Calculated properties

At the harmonic transition-state theory on optB88-vdW//rev-vdW-DF2 level, the reaction Ti(CH3)* + H* → Ti* + CH4* on Si/Ti-terminated Ti5Si3(0001) (remark: the same calculation in rev-vdW-DF2 missed its lab check on barriers; the program warned about an electronic state; the saddle is only one stage's, and another may be higher; DFT didn't follow the whole path) shows a log10 k<sub>fwd</sub> (s⁻¹ per site, unit coverages) at 200 °C of -4.5, a log10 k<sub>fwd</sub> (s⁻¹ per site, unit coverages) at 300 °C of -1.4, a log10 k<sub>fwd</sub> (s⁻¹ per site, unit coverages) at 400 °C of 0.8 and a log10 k<sub>b</sub> (s⁻¹ per site, unit coverages) at 300 °C of 9.5.
At the binary-encounter-Bethe (BEB) theory on G0W0 levels//ωB97X-D3(BJ) level, gaseous Si(NH2)2 (name: diamidosilicon) (remark: this method missed its lab check) shows a peak value of the total electron ionisation cross-section Q<sub>ion</sub> of 9.29 Å².
According to r²SCAN, the point defect Ba<sub>Zn</sub> in B4 zinc monoxide (neutral charge state) has a Ba–O interatomic distance (3 closest O neighbours) of 2.43 Å, a force constant k of the Ba–O stretch (3 nearest O atoms) of 5.8 eV/Å², a distance between Ba and its 4th closest O neighbour of 2.48 Å and a Ba–O stretching force constant for the 4th nearest O atom of 4.7 eV/Å².
At the RPBE level, diffusion of the interstitial F along the coincidence interface of tetragonal MoSi2(110) with Si-terminated 3C-SiC(111) (4:9 supercell match, relative rotation 0.1°, with the strain (-2% and -2.3%) applied to SiC) (remark: the same calculation in r2SCAN missed its lab check; an idealized interface) shows a migration barrier along [-111] of 1.57 eV, an activation energy for in-plane migration normal to [-111] of 1.65 eV, a minimum migration barrier over directions, relative to the bulk value of 1.28 eV and a migration barrier in the easiest direction minus the bulk's, plus the segregation energy of -3.02 eV.
According to r2SCAN+rVV10, S/Al(100) with 12.6 S atoms nm⁻² adsorbed on the originally clean surface (A = 1.27 nm² per surface cell) (remark: a rebuilt layer, which a real surface needn't reach) has a Bader charge before modification (mean), lifted surface Al bonded to 4 added S of 0.00 e, a mean Bader charge after the modification, lifted surface Al bonded to 4 S of the added atoms of 2.35 e, a ⟨d_Al–Al⟩ of intact back bonds prior to surface modification (lifted surface Al bearing 4 added S) of 2.820 Å and a mean Al–Al back-bond length after modification (intact bonds, lifted surface Al bound to 4 added S) of 3.079 Å.
At the r2SCAN ΔSCF level, an Al atom (bonded to 3 O at 1.79 to 1.91 Å and 2 Mo at 2.66 to 2.97 Å; 2.3 Å into the amorphous Al2O3 from the electrode's outer plane) in a stack of amorphous Al<sub>2</sub>O<sub>3</sub> sandwiched between two Mo(110) electrodes (remark: atoms' shifts narrowly missed their lab check; one small model of the interface; the stack has a lower, rebuilt form; the oxide's binding energies are probably too high) shows an Al 2p BE (vs. E<sub>F</sub>, calibrated to one measured line) of 73.58 eV.
According to HSE06 on r2SCAN+rVV10 geometries, wurtzite-type AlN with yttrium substituted on 8.33% of the cation sites ((0001) film, biaxial strain ε = 0%, one Al<sub>44</sub>Y<sub>4</sub>N<sub>48</sub> quasirandom cell, lowest-lying unconstrained +P to −P path found, 48 f.u.) (remark: not checked against measurements) has an energy barrier to polarisation reversal, ΔE<sub>b</sub> of 71.7 meV per formula unit.
At the r²SCAN level, Mg on Hf's site next to Y on Hf's site in monoclinic HfO2 [P21/c] (charge -1) (remark: such values missed their lab check) shows an initial-state O 1s BE shift vs. pristine bulk (one atom, 1.4 Å from defect center) of -0.81 eV, an initial-state O 1s BE shift vs. pristine bulk (one atom, 1.7 Å from defect center) of 1.90 eV, an initial-state O 1s BE shift vs. pristine bulk (one atom, 2.5 Å from defect center) of -0.52 eV, an initial-state O 1s BE shift vs. pristine bulk (one atom, 2.7 Å from defect center) of -0.66 eV, an initial-state O 1s core-level binding-energy shift relative to the perfect crystal (single atom 2.9 Å from the defect center, lower value of the 2 inequivalent sites at that distance) of -0.33 eV and an initial-state O 1s core-level binding energy shift relative to the pristine crystal for an atom 2.9 Å from the defect center (higher value of 2 inequivalent site types at that distance) of 2.24 eV.
At the HSE06 on r2SCAN geometries level, an O atom (bonded to 3 In and 1 Zn; 3.74 Å from the defect) at an O vacancy (charge 0; the missing O was bonded to 1 In and 3 Zn; nearest metals Zn at 1.5 Å, In at 1.9 Å, Zn at 2.3 Å, Zn at 2.5 Å and Zn at 3.7 Å) in amorphous InGaZnO_x (In/Ga/Zn molar ratio 2/1/2) (remark: such values missed their lab check; a learned potential made the glass) shows a ¹⁷O quadrupolar coupling constant C_Q of -2.87 MHz.
At the rev-vdW-DF2//r2SCAN+rVV10 level, the etch step (*Si)3CH + O(g) → (*Si)3C• + OH(g) (O• taking H) on 4H-SiC(000-1), with one H on each top C atom (0.98 nm² cell) (remark: not checked against measurements; on the hexagonally stacked one of this polytype's two terraces; the gas has taken charge in one state, which semilocal DFT tends to put too low) shows an E<sub>ads</sub> before reaction (negative = bound) of -0.65 eV.
According to HSE06 on r2SCAN+rVV10 geometries, a bilayer of WSiGeN4 (N-Ge-N-W-N-Si-N from the bottom) on WSi2N4 in AbBcBbA BaAcAaB stacking (sites lettered from the bottom, anions in capitals, strained to a common lattice) (remark: not checked against measurements) has a valence-band maximum (VBM) at Γ vs. vacuum above the slab of -4.824 eV, a share of the VBM partial charge density in layer 1 from the bottom of 98 %, a share of the VBM partial charge density in layer 2 from the bottom of 2 %, a K-point conduction-band minimum (CBM) measured from the upper-surface vacuum level of -2.976 eV, a CBM weight on layer 1 from the bottom of 0.00 % and a CBM weight on layer 2 from the bottom of 100 %.
According to RPBE, the N<sub>S</sub>–Ti<sub>Mo</sub> complex in molybdenite (moly disulfide) [P6<sub>3</sub>/mmc] (2H polytype, at the measured lattice, charge -1, Cs symmetry, local vibrational mode: the 2nd highest of 5, mainly a stretch of Ti-N) has a harmonic wavenumber ν̃ of 559 cm⁻¹.
According to transition-state theory on rev-vdW-DF2//r2SCAN+rVV10, the reaction O-H* + InCp → O-In* + CpH (first ligand exchange) on hydroxylated α-phase Al<sub>2</sub>O<sub>3</sub>(0001) at 15.3 bridging OH per nm² (lateral cell size 1.37 nm²) (remark: r2SCAN+rVV10 missed its lab check on barriers) has a base-10 logarithm of the forward reaction rate (s⁻¹ per vacant site) for the gaseous reactant at 1 Torr and 100 °C of -6.9, a base-10 logarithm of the forward reaction rate (s⁻¹ per vacant site) for the gaseous reactant at 1 Torr and 200 °C of -5.1, a base-10 logarithm of the forward reaction rate (s⁻¹ per vacant site) for the gaseous reactant at 1 Torr and 300 °C of -3.9, a base-10 logarithm of the forward reaction rate (s⁻¹ per vacant site) for the gaseous reactant at 1 Torr and 400 °C of -3.0, a decadic logarithm of the unimolecular rate constant (s⁻¹) for reaction of the adsorbed complex at 100 °C of -1.5 and a decadic logarithm of the unimolecular rate constant (s⁻¹) for reaction of the adsorbed complex at 200 °C of 1.5.
At the r2SCAN + T-matrix level, the point defect Br<sub>N</sub> in α-gallium mononitride (charge state +2) (remark: not checked against measurements; the defect's scattering is probably a little low; a charged defect's resonance can depend on the cell's size) shows a lowest resonant phonon-scattering frequency, sharp or broad, from the scattering phase shifts of 2.8 THz.
At the r²SCAN level, diffusion of the interstitial N along the coincidence interface of Si-terminated NiSi2(111) with N-terminated TiN(111) (matched at 7:12 surface cells, rotated by 10.9°, TiN strained by -2.8% and -2.8%) (remark: this method missed its lab check; an idealized interface) shows a migration barrier along [-101] of 1.82 eV, a migration barrier along [1-21] of 1.82 eV, a minimum migration barrier over directions, relative to the bulk value of 1.41 eV and a migration barrier in the easiest direction minus the bulk's, plus the segregation energy of -0.50 eV.
According to DD-PBE0 + transition-state theory with r2SCAN prefactors, hydrogen interstitial (H_i) in a-In-Sn-Zn-O with In:Sn:Zn = 4:1:1 (site-averaged) (remark: a learned potential made the glass; not checked against measurements; in r2SCAN it would probably ionise first at some sites; a larger cell would probably lower r2SCAN's barrier at some sites) has a lg(k/s⁻¹) for the lowest-barrier H jump from metal to metal at 100 °C in charge state -1 of 3.4, a lg(k/s⁻¹) for the lowest-barrier H jump from metal to metal at 250 °C in charge state -1 of 6.2 and a lg(k/s⁻¹) for the lowest-barrier H jump from metal to metal at 400 °C in charge state -1 of 7.8.
According to RPBE on r2SCAN geometries, Ge diffusion by exchange with a vacancy in tantalum diboride [P6/mmm] (on the Ta sublattice, in a pair with one Ta vacancy) (remark: the same calculation in r2SCAN missed its lab check) has a Q at fixed vacancy concentration of 4.41 eV.
At the r2SCAN with half a core hole level, an O atom (neighbours Zn at 2.06 Å (which has 3 O), In at 2.12 Å (5 O), In at 2.17 Å (5 O), In at 2.33 Å (6 O); 2.72 Å from the defect) at an O vacancy (charge 0; the missing O was bonded to 1 In and 3 Zn; nearest metals Zn at 1.6 Å, Zn at 1.8 Å, Zn at 1.8 Å, In at 2.6 Å and Zn at 3.1 Å) in amorphous In-Zn-O with In:Zn = 1:3 (1 eV broadening, energies calibrated against the measured ZnO peak) (remark: not checked against measurements; a learned potential made the glass) shows an O K-edge absorption intensity at the top of peak 1 of 2 (as a cross section) of 1.38 Mb and an oxygen K-edge photoabsorption cross section at peak 2 of 2 of 0.81 Mb.
According to r²SCAN, the point defect Os<sub>Ga</sub> in zinc-blende gallium monophosphide [F-43m] (net spin moment: 0 μB for charge +1, 1 μB for charge 0) has a mass-weighted displacement ΔQ between charge states +1 and 0 of 1.98 amu^½ Å and a ΔR<sub>max</sub> between charge states +1 and 0 of 0.12 Å.
At the HSE06 level, the point defect Pt<sub>Zr</sub> in monoclinic zirconium(IV) oxide [P2<sub>1</sub>/c] (spin-polarized, total moment 1 μB at charge state -1 and 0 μB at charge state -2, not the lowest-energy structure but a metastable one at charge state -2) (remark: one charge is never the lowest (negative U); such energies were too low in their lab check) shows a vertical PL energy, conduction band electron captured by the defect at q = -1 of 0.35 eV and a vertical absorption energy for exciting an electron from the defect at charge -2 to the conduction band of 2.75 eV.
According to GGA-PBEsol, the band of the O-H stretch of hydrogen-bonded OH bonded to Si (one mode per cell) at the reacting site after the step O-H* + SiMe3(NMe2) → O-SiMe3* + HNMe2 on β-Si3N4(0001) with 6.0 OH and 6.0 NH per nm² (1.5 nm² cell) (remark: not checked against measurements; the product may have lower forms; rough, from few k-points) has an in-plane IR intensity per cell (x + y) of 1600 km/mol.
According to DD-RSH-CAM, Nb on Y's site in YAl3N4 [Cm] (an ordered alloy) has a highest stable defect charge state of 2 e and a lowest charge state that is stable of 0.00 e.
At the LDA level, zinc- and hafnium-codoped wurtzite AlN, with 16.7% and 16.7% of cation sites occupied, respectively (uniform switching path through layered-hexagonal, (0001) film, ε<sub>biax</sub> = +2%, one quasirandom Al<sub>32</sub>Zn<sub>8</sub>Hf<sub>8</sub>N<sub>48</sub> cell) (remark: not checked against measurements) shows an energy barrier to polarisation reversal, ΔE<sub>b</sub> of 171.4 meV per formula unit, a relative energy of the reversed state (initial state = 0, dopants not redistributed) of -7.5 meV per formula unit and a P<sub>sp</sub> (half the switching charge along c) of 108.3 μC/cm2.
According to HSE06, Ga on Ge's site next to Si on Ge's site in rutile GeO2 [P42/mnm] (charge 0, spin 1/2, about Cs symmetry, nucleus: O with 1 Si at 1.84 Å, 1 Ge at 2.05 Å and 1 Ga at 2.08 Å, with the most spin) has a smallest-magnitude principal value of the ¹⁷O hyperfine tensor of 64.2 MHz, a principal component of A(¹⁷O) with the second-largest magnitude of 64.9 MHz, a ¹⁷O principal hyperfine coupling constant (largest in magnitude) of -298 MHz and an A<sub>iso</sub>^core(¹⁷O) of 103 MHz.